RPBE + Boltzmann transport run on CuAu I (remark: the same calculation in r2SCAN missed its lab check; the lattice has imaginary phonons at 295 K in one or more functionals) finished: phonon-limited electrical resistivity along a at 373 K = 4.19 micro-ohm cm, c-axis phonon-limited resistivity at 373 K = 4.54 micro-ohm cm, ρph,avg at 373 K (average over directions) = 4.30 micro-ohm cm
r2SCAN + Boltzmann transport run on C49-titanium disilicide (remark: this method missed its lab check) finished: phonon-limited electrical resistivity along a at 373 K = 18.6 micro-ohm cm, phonon-limited electrical resistivity along b at 373 K = 49.8 micro-ohm cm, c-axis phonon-limited resistivity at 373 K = 17.5 micro-ohm cm, ρph,avg at 373 K (average over directions) = 22.9 micro-ohm cm
RPBE + Boltzmann transport run on lutetium monosilicide (LuSi) (Cmcm) (remark: the same calculation in r2SCAN missed its lab check) finished: phonon-limited electrical resistivity along a at 373 K = 70.9 micro-ohm cm, phonon-limited electrical resistivity along b at 373 K = 43.3 micro-ohm cm, c-axis phonon-limited resistivity at 373 K = 12.9 micro-ohm cm, ρph,avg at 373 K (average over directions) = 26.2 micro-ohm cm
RPBE + Boltzmann transport run on Au3In (Pmmn), axes labelled so that a is shorter than b (remark: the same calculation in r2SCAN missed its lab check) finished: phonon-limited electrical resistivity along a at 373 K = 14.0 micro-ohm cm, phonon-limited electrical resistivity along b at 373 K = 18.2 micro-ohm cm, c-axis phonon-limited resistivity at 373 K = 20.0 micro-ohm cm, ρph,avg at 373 K (average over directions) = 17.0 micro-ohm cm
RPBE + Boltzmann transport run on Ta2Si (I4/mcm) (remark: the same calculation in r2SCAN missed its lab check) finished: phonon-limited electrical resistivity along a at 373 K = 59.5 micro-ohm cm, c-axis phonon-limited resistivity at 373 K = 38.8 micro-ohm cm, ρph,avg at 373 K (average over directions) = 50.5 micro-ohm cm
RPBE + Boltzmann transport run on AuAl (P21/m) (remark: the same calculation in r2SCAN missed its lab check) finished: phonon-limited resistivity at 373 K, xx component, along a = 24.0 micro-ohm cm, ρyy at 373 K (phonon-limited, along b) = 18.8 micro-ohm cm, phonon-limited resistivity at 373 K, zz component = 10.5 micro-ohm cm, xz element of the intrinsic (phonon) resistivity tensor at 373 K = 1.20 micro-ohm cm, ρph,avg at 373 K (average over directions) = 15.7 micro-ohm cm
RPBE + Boltzmann transport run on Sc2RuIn (P4/mmm) (remark: the same calculation in r2SCAN missed its lab check) finished: phonon-limited electrical resistivity along a at 373 K = 24.4 micro-ohm cm, c-axis phonon-limited resistivity at 373 K = 12.5 micro-ohm cm, ρph,avg at 373 K (average over directions) = 18.5 micro-ohm cm